Computed values

Calculations on Te on Ru's site at the I1 stacking fault on (0001) in Ru [P63/mmc] with DFT-r2SCAN (remark: not checked against measurements; the reference site may not be converged) yield a segregation energy at the site closest to the fault plane (negative = bound) of -0.583 eV.

Calculations on the ligand transfer F* + Zn(CH3)2 → CH3* + ZnF(CH3), which hands CH3 to a top Hf atom (originally bonded to 5 F and 3 O) on F-terminated m-HfO2(-111) (18.3 F nm⁻²) (1.31 nm² cell) with transition-state theory on ωB97M-V//r2SCAN+rVV10 (remark: r2SCAN+rVV10 missed its lab check on barriers; a lower path may exist; the products lie above the transition state; the starting site has a lower form; the surface is metastable, as it has a lower form) yield a log10 r (r in s⁻¹ per free site) from the gas phase at 1 Torr, 150 °C of -3.6, a log10 r (r in s⁻¹ per free site) from the gas phase at 1 Torr, 250 °C of -2.7, a log10 r (r in s⁻¹ per free site) from the gas phase at 1 Torr, 350 °C of -2.1, a log10 k_ads→TS (s⁻¹) at 150 °C, adsorbed state as reactant of 2.2, a log10 k_ads→TS (s⁻¹) at 250 °C, adsorbed state as reactant of 4.0 and a log10 k_ads→TS (s⁻¹) at 350 °C, adsorbed state as reactant of 5.2.

With HSE06 on r2SCAN geometries, we obtain for InGaZnO4 (space group R3m) doped with 1.4×10²¹ cm⁻³ W on 11.1% of the Zn sites (crystal with Ga and Zn in separate layers, periodic array of neutral dopants, at the undoped r2SCAN lattice, site symmetry m, no spin-orbit coupling) (remark: not checked against measurements) a doping-induced shift of the lowest level of the split valence band edge (majority spin) of -0.693 eV, a spectral weight w of the lowest-lying sublevel of the majority-spin valence-band edge of 14 %, a majority-spin VB edge shift (doped − undoped), second-lowest split level of -0.191 eV, a spectral weight of the second-lowest-energy component of the split valence band maximum in the majority-spin channel of 52 %, a shift on doping of the third-lowest level into which the valence band edge splits (majority spin) of 5.811 eV and a spectral weight of the third-lowest level into which the valence band edge splits (majority spin) of 11 %.

With HSE06 on r2SCAN geometries, we obtain for an O atom (bonded to 3 Ga; 3.03 Å from the defect) at an O vacancy (charge +2; the missing O was bonded to 4 Ga; nearest metals Ga at 1.9 Å, Ga at 2.1 Å, Ga at 2.2 Å, Ga at 2.4 Å and Ga at 3.6 Å) in amorphous gallium-zinc oxide (5:1 Ga:Zn) (remark: such values missed their lab check; a learned potential made the glass) an oxygen-17 quadrupolar coupling C_Q of 5.70 MHz.

With HSE06 on r2SCAN geometries, we obtain for a Zn atom (with a share of the trapped electrons; neighbours O at 1.93, 1.97 and 2.09 Å; nearest metal Ga at 2.51 Å; 1.72 Å from the defect) at an O vacancy (charge 0; the missing O was bonded to 1 In, 1 Ga and 1 Zn; nearest metals Ga at 1.5 Å, Zn at 1.7 Å, In at 2.3 Å, Zn at 3.0 Å and Zn at 3.2 Å) in amorphous InGaZnO4 of low density (5.24 g/cm³) (remark: such values missed their lab check; a learned potential made the glass; the structure isn't a minimum in HSE06) a ⁶⁷Zn quadrupole coupling constant (C_Q) of -16.0 MHz and a quadrupolar asymmetry of 0.66.

With DFT (LDA), we obtain for wurtzite AlN with Zn on 8.33% of the cation sites and Si on 8.33% of the cation sites ((0001) film at +2% biaxial strain, one quasi-random Al40Zn4Si4N48 cell, lowest unconstrained path found for polarization reversal in 48 formula units) (remark: not checked against measurements) a ferroelectric switching barrier of 82.8 meV per formula unit.

Calculations on the gas-phase reaction BMe2I → BMe2 + I with PBE0-D3(BJ) (remark: not checked against measurements) yield a bond dissociation energy at 298 K (as an enthalpy) of 352.3 kJ/mol and a ΔS of reaction at T = 298 K and p = 1 bar of 132 J/(mol K).

Calculations on the (V_Ga–H_i) defect complex in wurtzite gallium nitride (net spin 1 μB at charge -1 and 0 μB at charge -2) with HISS + one-dimensional multiphonon theory with HSE06 coupling (remark: other routes probably dominate; depends on where the coupling is taken; such values missed their lab check badly, and real capture can be far faster) yield a σn(T = 300 K) for direct multiphonon capture of an electron at a defect of charge -1 of 8.5e-23 cm².

With ωB97M-V/SMD//B3LYP-D4 with no outer waters, we obtain for the aqueous conversion of [Fe(NO3)(H2O)5]⁺ (octahedral, quintet, ligand bound by 1 O) to [Fe(NO3)(H2O)4]⁺ (octahedral, quintet, ligand bound by 2 O) (balanced by liquid water; ligand, in any protonation state: nitrate) (remark: not checked against measurements) a standard free energy change ΔG° at 25 °C of 6.5 kJ/mol.

Calculations on Mo-site Ga in free-standing 2H-MoS2 single layer with dielectric-dependent range-separated hybrid r2SCAN (remark: such values missed their lab check) yield a transition level ε(+1/0) measured from the VBM of 0.41 eV, a transition level ε(+1/0) measured down from the CBM of 2.34 eV, an absolute (+1/0) transition level (vacuum level = 0) of -6.25 eV, a transition level ε(0/-1) measured from the VBM of 1.62 eV, a transition level ε(0/-1) measured down from the CBM of 1.13 eV and an absolute (0/-1) transition level (vacuum level = 0) of -5.04 eV.

With r2SCAN + Boltzmann transport, we obtain for GaLi2Pt [F-43m] (remark: this method missed its lab check) a resistivity due to electron-phonon scattering at 295 K of 8.53 uOhm cm, a resistivity due to electron-phonon scattering at 373 K of 11.0 uOhm cm and a resistivity due to electron-phonon scattering at 673 K of 20.3 uOhm cm.

Calculations on the reaction TaCl5 → TaCl4* + Cl* at a full inhibitor layer of butanethiol (bound by BuSH → C4H9* + S* + ½ H2; 2.7 per nm²) on pristine W(110) (1.48 nm² cell, gas at 10 Pa) with transition-state theory on optB88-vdW//r2SCAN+rVV10 (remark: not checked against measurements; from a constrained structure, not a true saddle; other bonds change too; the inhibitors move aside, over an unknown barrier; the product can fall back, so it assumes a further step that takes 1 s; the top may be a constrained point on the way into the layer; with estimated vibrations) yield a lg(r_net / s⁻¹) per site, competing pathways excluded, T = 250 °C of -3.1, a lg(r_net / s⁻¹) per site, competing pathways excluded, T = 400 °C of -5.6 and a lg(r_net / s⁻¹) per site, competing pathways excluded, T = 550 °C of -7.1.

Calculations on a coherent epitaxial Ti layer on clean MgO(100) with DFT-PBEsol (remark: the same calculation in r2SCAN+rVV10 missed its lab check on wetting) yield a layer 1 addition energy per atom, relative to the equilibrium bulk metal (negative: wets) of 1.41 eV, an energy cost per atom of growing monolayer 2 from strain-free bulk metal of -0.45 eV, an energy cost per atom of growing monolayer 3 from strain-free bulk metal of 0.04 eV, an excess surface energy of the monolayer-covered substrate over the bare substrate, bulk-metal reference of 2.57 J/m² and an adsorption energy per atom of the first monolayer, free-atom reference (positive = exothermic) of 4.41 eV.

With transition-state theory on rev-vdW-DF2//r2SCAN+rVV10, we obtain for the reaction MoF5* + H2 → MoHF4* + HF on β-Si3N4(0001) with 6.0 OH and 6.0 NH per nm², carrying the product of O-H* + MoF6 → O-MoF5* + HF (1.50 nm² cell, gas at 10 Pa) (remark: not checked against measurements; the slab has a lower form) a lg(r_net / s⁻¹) per site, competing pathways excluded, T = 150 °C of -15.1, a lg(r_net / s⁻¹) per site, competing pathways excluded, T = 250 °C of -11.8, a lg(r_net / s⁻¹) per site, competing pathways excluded, T = 350 °C of -9.6 and a lg(r_net / s⁻¹) per site, competing pathways excluded, T = 450 °C of -7.9.

With PBEsol ΔSCF on r2SCAN+rVV10 geometries, we obtain for a surface Ru atom (bonded to 6 Al and 4 Ru, and to C of the adsorbate; 0.1 Å above the adsorbate-free surface's top heavy atom; one of 2 alike) beside reacted Cr(CO)6 (split into C5CrO5 (on Al and Ru) and CO (on Al and Ru)) on bare (110) face of RuAl (coverage 1.00 per nm²) (remark: its lab check passed, but had no case like this; other products may be lower) a Ru 3d5/2 relative binding energy (substrate line set to zero) of 0.04 eV.

With transition-state theory on r2SCAN+rVV10, we obtain for tricarbonyl(1,3-cyclohexadiene)ruthenium adsorbed on a full inhibitor layer of acetic acid (bound by AcOH + OH* → C2H3O2* + H2O; 3.4 per nm²), less one molecule per cell, on amorphous SiO2 with 4.1 OH per 100 Å² of surface (1.45 nm² cell) (remark: not checked against measurements; one patch of a glass that a learned potential made; the slab has a lower form; with estimated vibrations) an activation energy for molecular desorption from the Arrhenius equation at 250 °C of 0.59 eV, a log10(A_des / s⁻¹) for molecular desorption at 250 °C of 18.1, a lg(k_des/s⁻¹), molecular desorption, T = 150 °C of 11.0 and a lg(k_des/s⁻¹), molecular desorption, T = 250 °C of 12.4.

Calculations on an H atom (of a hydroxyl; nearest O at 0.986 and 1.88 Å; its O has Zn at 2.05 Å (which has 4 O), In at 2.21 Å (5 O), Zn at 2.21 Å (5 O)) at interstitial H (charge -1; as a hydroxyl; nearest metals Zn at 2.5 Å, In at 2.7 Å, In at 2.8 Å, Ga at 2.9 Å and Zn at 2.9 Å) in amorphous In-Ga-Zn oxide (In:Ga:Zn = 2:2:1) with HSE06 on r2SCAN geometries (remark: such values missed their lab check, which had only other elements; a learned potential made the glass; it may ionize in a larger cell; metals trap two of the electrons, and in HSE06 such forms are almost never as stable as charge +1; includes a lasting rearrangement of the glass) yield a quadrupolar coupling C_Q(²H) of 0.235 MHz and a quadrupolar asymmetry of 0.05.

With transition-state theory on r2SCAN+rVV10, we obtain for a single Ir adatom at an A-type step on Ir(111) with 50% W in the edge row, at every other site (remark: this method missed its lab check on barriers; the added element's arrangement is assumed) a terrace site-to-site jump frequency per path at 25 °C of 5500 s⁻¹, a terrace site-to-site jump frequency per path at 100 °C of 300000 s⁻¹, a terrace site-to-site jump frequency per path at 250 °C of 2.9e+07 s⁻¹ and a terrace site-to-site jump frequency per path at 400 °C of 3.7e+08 s⁻¹.

With DFT-r2SCAN, we obtain for fcc Rh(110) under a thin melt-quenched Rh2O3 layer (layer of 45 atoms per nm², mean of 2 samples, 123 Å² surface cell) (remark: not checked against measurements; a learned potential made the layer) a fraction of reflected electrons with conserved in-plane wavevector of 0.27 and an interband reflection probability of electrons of 0.51.

With r2SCAN-D4//ωB97X-D3(BJ), we obtain for electron-impact dissociative attachment of LuOF gas forming LuF and O⁻ (remark: not checked against measurements) a thermochemical threshold at 0 K of 4.17 eV.

Calculations on the decomposition AlH(CH3)F* → AlH(CH3)* + F* over Al-terminated γ-TiAl(110) with rev-vdW-DF2 (remark: this method puts whole depositions too far uphill) yield a reaction energy at infinite separation of the adsorbed species of 0.37 eV.

Calculations on the aqueous cleavage of the Si-Si bond of SiH2(OH)-SiH2CH3 (a cluster model of carbon-doped silicon) by HF2⁻ (3 further explicit waters, etchant at 1 mol/L, associative path) with r2SCAN-D4/SMD//B3LYP-D4 (remark: this method missed its lab check; the change with temperature is unreliable) yield a log10 of the Eyring rate constant per bond (s⁻¹) at 80 °C and 1 M etchant of -1.2.

With ωB97M-V//ωB97X-D3(BJ), we obtain for the gas-phase dissociation MoCpBr⁺ → MoBr + Cp⁺ (remark: not checked against measurements) a reaction energy for dissociation at 0 K of 5.49 eV.

With RPBE//rev-vdW-DF2, we obtain for the elementary step HCOOH* → HCOO* + H* on Cl-covered Mo(110) with 8.9 preadsorbed Cl atoms per nm² (1.12 nm² cell) (remark: the layer rearranges into a higher form than its reference, and a lower one may exist; any barrier to entering the layer is left out) an ETS relative to the gas-phase reactant of 1.46 eV.